Calculated properties

compound  space group  case  functional  remark  result
alpha-quartz SiO$_{2}$  P3$_{2}$21, No. 154  pair made of F at an interstitial site and Hf replacing Si, μ$_{tot}$(q = 0) = 1 μB, μ$_{tot}$(q = -1) = 0 μB, q = -1 in a metastable atomic configuration  HISS  such values missed their lab check  vertical emission energy if radiative (electron capture at charge 0) 4.34 eV; vertical photoionization energy (electron release from charge -1) 8.15 eV; vertical emission energy if radiative (hole capture at charge -1) 0.82 eV; vertical photoionization energy (hole release from charge 0) 4.64 eV
H-saturated Si(100)-2×1 (two H per dimer, one on each Si)  -  band of the C-C stretch of CH3 bonded to C (mixed with the rock of CH3 bonded to C; the higher in wavenumber of 2 such; one mode per cell) at the reacting site after the step Si-H* + Ru(EtCp)(dmpd) → Si-Ru(EtCp)* + Hdmpd (dmpd = 2,4-dimethylpentadienyl), slab model with a cell area of 1.2 nm²  PBEsol  not checked against measurements; the product may have lower forms  infrared intensity (per cell, field normal to the surface) 0.0 km/mol
amorphous In-Ga-Zn oxide (In:Ga:Zn = 1:3:6)  -  In atom (neighbours O at 2.06, 2.07, 2.15, 2.17 and 2.62 Å; nearest metal Ga at 2.93 Å; 2.51 Å from the defect) at an O vacancy (charge +2; the missing O was bonded to 1 In, 1 Ga and 2 Zn; nearest metals Ga at 2.2 Å, Zn at 2.2 Å, Zn at 2.3 Å, In at 2.5 Å and Zn at 2.9 Å)  LAK on r2SCAN geometries  such values missed their lab check, which had only other elements; a learned potential made the glass  quadrupole coupling C_Q of ¹¹⁵In -308 MHz; field-gradient asymmetry η 0.08
HfO2/SiO2 on Si(001)  -  interstitial H (charge -1; 0.9 Å into the Si from the Si/SiO2 interface at the channel's upper face; nearest its centre are H at 0.0 Å, Si at 1.6 Å and O at 2.3 Å) in a stack  PBEsol on HSE06 geometries  atoms' shifts narrowly missed their lab check; one small model of the interface  initial-state O 1s binding-energy shift caused by the defect (one atom 3.7 Å from the defect's centre) -0.28 eV; initial-state Si 2p binding-energy shift caused by the defect (one atom 3.9 Å from the defect's centre) -0.29 eV; initial-state O 1s binding-energy shift caused by the defect (one atom 3.9 Å from the defect's centre) -0.35 eV
Al2SbAs  P-4m2  interstitial N, an ordered alloy  G0W0@r2SCAN + r2SCAN+rVV10 relaxation energies  a lower state may be missing; spin-orbit coupling matters here, and is left out; not converged with the cell's size; not checked against measurements  transition level above valence band (+1/0) 0.45 eV
a-HfO$_{2}$-coated a-In$_{2}$O$_{3}$  -  O vacancy with 2 N in place of 2 O beside it (charge +6; 1.3 Å into the amorphous In2O3 from the interface; nearest its centre are O at 2.1 Å, In at 2.3 Å and O at 2.4 Å) in a stack  PBEsol on HSE06 geometries  atoms' shifts narrowly missed their lab check; one small model of the interface; includes a wider rearrangement of the stack; an unsure alignment; atoms move off their sites  initial-state O 1s binding-energy shift caused by the defect (one atom 3.2 Å from the defect's centre) 0.39 eV; initial-state O 1s binding-energy shift caused by the defect (one atom 3.3 Å from the defect's centre) 3.76 eV; initial-state O 1s binding-energy shift caused by the defect (one atom 3.7 Å from the defect's centre) 0.14 eV; initial-state O 1s binding-energy shift caused by the defect (one atom 4.2 Å from the defect's centre) 0.45 eV; initial-state Hf 4f binding-energy shift caused by the defect (one atom 4.4 Å from the defect's centre) 0.11 eV; initial-state In 3d binding-energy shift caused by the defect (one atom 4.4 Å from the defect's centre) 0.94 eV
C vacancy near the SiO$_{2}$/4H-SiC interface on the polar faces (model 3)  -  z = 5.8 Å on the 4H-SiC side of interface 2 (C-face (000-1) 4H-SiC against SiO$_{2}$), bonded to 4 Si atoms  HISS  one site in one model; a metastable level in HSE06; the same calculation in HSE06 missed its lab check  transition level above valence band of 4H-SiC (0/-1) 3.25 eV; transition level above valence band of 4H-SiC (-1/-2) 3.18 eV
surface reaction *HCl → *Cl + *H on the Ru(0001) surface already carrying 6.9 chlorine atoms per nm²  -  periodic surface cell of 1.02 square nanometres  r2SCAN+rVV10//rev-vdW-DF2  the same calculation in rev-vdW-DF2 missed its lab check on clean surfaces' barriers; the saddle is mainly another motion than the bond's breaking; it binds differently on the clean surface; the clean surface's value is doubtful  energy of the transition state less that on the clean surface, both relative to the gas 0.25 eV
a-Hf$_{0.5}$Zr$_{0.5}$O$_{2}$-coated a-SiO$_{2}$  -  O atom (bonded to 1 Si at 1.65 Å and 2 Hf at 2.09 to 2.58 Å; 3.5 Å from the defect's centre; 0.9 Å into the amorphous SiO2 from the interface) at interstitial H (charge +1; 2.0 Å into the amorphous SiO2 from the interface) in a stack  HSE06 ΔSCF  atoms' shifts narrowly missed their lab check; one small model of the interface; includes this model's interface dipole; not converged with the cell's size  core-level O 1s binding-energy shift (relative to the mean line inside the amorphous Hf0.5Zr0.5O2 without the defect) 1.22 eV
gas-phase abstraction Mo((CH3)3CN)2Cl2 + OH → Mo(CH3C(CH2)(CH3)N)((CH3)3CN)Cl2 + H2O  -  -  ωB97M-V//ωB97X-D3(BJ)  -  Eckart tunneling factor at the highest transition state (100 °C) 1; Eckart tunneling factor at the highest transition state (200 °C) 1; Eckart tunneling factor at the highest transition state (300 °C) 1; Eckart tunneling factor at the highest transition state (400 °C) 1
wurtzite GaN  -  Ir at an interstitial site, q = +2, S = 1/2, approximate Cs symmetry  r2SCAN on HSE06 geometries  this charge is never the stable one  net spin on all the Ga atoms 0.03 electrons; net spin on all the Ir atoms 0.49 electrons; net spin on all the N atoms 0.48 electrons
indium zinc oxide (amorphous, 2 In per 1 Zn)  -  H atom (of a hydroxyl; nearest O at 0.981 and 2.53 Å; its O has Zn at 2.08 Å (which has 5 O), In at 2.17 Å (6 O), In at 2.32 Å (6 O)) at interstitial H (charge -1; as a hydroxyl; nearest metals In at 2.2 Å, In at 2.5 Å, Zn at 2.5 Å, In at 2.9 Å and Zn at 3.2 Å)  LAK on r2SCAN geometries  such values missed their lab check, which had only other elements; a learned potential made the glass; it may ionize in a larger cell; metals trap two of the electrons, and in HSE06 such forms are almost never as stable as charge +1  quadrupole coupling C_Q of ²H 0.261 MHz; field-gradient asymmetry η 0.07